Simulation summary

Formula  System  Functional  Remark  Hf 4f core-level binding energy shift from the defect-free crystal [eV]
m-HfO<sub>2</sub>  S<sub>O</sub>–F<sub>i</sub> pair, charge -1, on the O site with 3 Hf at 2.04 to 2.14 Å, atom: Hf with 6 O at 2.04 to 2.38 Å, 1 F at 2.14 Å and 1 S at 2.41 Å, 2.1 Å from the defect  HSE06 ΔSCF on r²SCAN geometries  such values missed their lab check, which had only other elements; the frozen core may make Hf's shifts 10 to 20% too large  -0.53